First-principles data

Within RPBE on r2SCAN+rVV10 geometries, a wurtzite-phase Al0.67Sc0.33N (0001) layer between two grounded Ta-terminated TaN (111) contacts (8 cation planes thick, ordered alloy with zigzag chains of the rarer cation, rock-salt TaN strained to fit the film, abrupt single-domain model, polarized from bottom to top, with one N moved from the film's outermost layer into the electrode at the top interface, one per 55 Å², neutral cell) (remark: not checked against measurements; the electrode is strained by up to 5.4%; an electrode reconstructed; the defect may be spread over several sites) is found to have an energy to remove that N from the film and insert it into the electrode of 1.99 eV.